DFT results

r²SCAN+rVV10 predicts that the reaction O-Mn(EtCp)* + H2O + H2O → O-Mn(OH)* + EtCpH + H2O (co-reactant's ligand exchange; following O-H* + Mn(EtCp)2 → O-Mn(EtCp)* + EtCpH; the grafted Mn is bonded to one O and one OH of the surface) on α-cristobalite SiO2(101) with single silanols (one OH per surface Si) at 4.9 per nm² (surface cell area 1.63 nm²) has a H-O distance at the transition state (a bond that the reaction forms) of 1.01 Å, a H-C distance at the transition state (a bond that the reaction forms) of 1.43 Å, a Mn-O distance at the transition state (a bond that the reaction forms) of 2.02 Å, a O-H distance at the transition state (a bond that the reaction breaks, shorter of two) of 1.23 Å, a O-H distance at the transition state (a bond that the reaction breaks, longer of two) of 1.64 Å and a Mn-C distance at the transition state (a bond that the reaction breaks, shortest of 5) of 2.33 Å.